compound  symmetry  method  remark  result
trigonal TaMoSSe3  P3m1  r²SCAN+D3(BJ)  -  E_form -0.88 eV per atom
tetragonal TiRhCu2  I4/mmm  DFT-PBEsol  -  single-crystal elastic constant C13 145.2 GPa; single-crystal elastic constant C33 262.2 GPa; single-crystal elastic constant C44 112.8 GPa; directionally averaged bare plasma frequency 4.294 eV; in-plane Drude plasma frequency 4.674 eV; ω_p ∥ c 3.411 eV
tetragonal NaAgIn2S4  I-4  MACE-MPA-0+D3(BJ) (machine-learned potential)  -  single-crystal elastic constant C44 18.75 GPa; Poisson's ratio (Hill) 0.387; polycrystalline longitudinal sound velocity 3.841 km/s; polycrystalline transverse sound velocity 1.652 km/s; elastic-constant Debye temperature T_D 189.2 K
cubic LiYNiSi  F-43m  DFT-PBEsol  without LO-TO splitting  maximum zone-center phonon frequency (no LO-TO splitting) 403 cm-1